Sc$_{3}$RuCu$_{2}$ (space group P4/mmm) by HSE06 (remark: doubtful: it includes the strain energy of another functional's geometry) -> formation energy per atom -0.48 eV/atom
ZrSi$_{2}$C$_{3}$ (space group Pmm2) by PBEsol -> lowest ω$_{opt}$(Γ) (< 0 if imaginary) 89.87 cm^-1
Ca2ScAuO6 (space group Fm-3m) by r²SCAN -> average volume per atom 12.5 Å3/atom
KBeAs (space group P-6m2), on the lattice of KBeP by vdW-DF2 (remark: without LO-TO splitting) -> maximum zone-center phonon frequency (no LO-TO splitting) 603 cm^-1
Ca$_{2}$CuIn (space group P4/mmm) by r²SCAN -> formation energy per atom -0.27 eV/atom
CsNa$_{4}$CuO$_{2}$Se (space group P4/mmm) by MACE-MPA-0 (machine-learned potential) -> formation energy per atom -1.09 eV/atom
ordered GaTe$_{0.5}$S$_{0.5}$ (space group R3m) by PET-OMat-S+D3(BJ) (machine-learned potential) -> lowest ω$_{opt}$(Γ) (< 0 if imaginary) 53.79 cm^-1
Cs$_{2}$KAc$_{3}$Te$_{6}$ (space group C2/m) by r²SCAN (remark: without LO-TO splitting) -> maximum zone-center phonon frequency (no LO-TO splitting) 120 cm^-1